{"formula": "CoCu7Al2", "sg": "Pm", "xc": "DFT (PBEsol)", "net spin moment [Bohr magnetons per atom]": 0.08}
{"formula": "(0001)-oriented MnAu3 surface", "sg": "P63/mmc", "case": "d_slab = 11.7 Å", "xc": "rev-vdW-DF2", "remark": "not the ground state", "net spin moment [Bohr magnetons per atom]": 1.12}
{"formula": "Hf6TiMnPd4", "sg": "I4mm", "xc": "DFT (r2SCAN)", "remark": "not the ground state; doubtful", "net spin moment [Bohr magnetons per atom]": 0.18}
{"formula": "(100)-oriented TiAgIn surface", "sg": "C2/m", "case": "d_slab = 14.3 Å", "xc": "DFT (LDA)", "net spin moment [Bohr magnetons per atom]": 0.04}
{"formula": "Fe3Ge", "sg": "Fm-3m", "case": "(110) surface, 8.0 Å film", "xc": "MGGAC", "net spin moment [Bohr magnetons per atom]": 2.03}
{"formula": "(101)-oriented RhCo2 surface", "sg": "P4/nmm", "case": "d_slab = 10.0 Å", "xc": "hybrid DFT (HSE06)", "net spin moment [Bohr magnetons per atom]": 1.68}
{"formula": "MgMnRhPt", "case": "(110)-oriented slab, thickness ≈ 9 Å", "xc": "hybrid DFT (HSE06)", "net spin moment [Bohr magnetons per atom]": 1.23}
{"formula": "(10-10)-oriented Hf2CrB6 surface", "sg": "P6/mmm", "case": "d_slab = 4.6 Å", "xc": "DFT (r2SCAN)", "net spin moment [Bohr magnetons per atom]": 0.22}
{"formula": "NdY3S6", "sg": "P21/m", "xc": "optPBE-vdW", "net spin moment [Bohr magnetons per atom]": 0.30}
{"formula": "Pu4Bi3Sb", "sg": "Pm-3m", "xc": "hybrid DFT (HSE06)", "net spin moment [Bohr magnetons per atom]": 2.53}
{"formula": "Mn2FeRuNi2Ga2", "sg": "P-4m2", "xc": "hybrid DFT (HSE06)", "net spin moment [Bohr magnetons per atom]": 1.52}
{"formula": "(001)-oriented Gd2SCl4 surface", "sg": "C2/c", "case": "d_slab = 10.3 Å", "xc": "hybrid DFT (HSE06)", "net spin moment [Bohr magnetons per atom]": 2.00}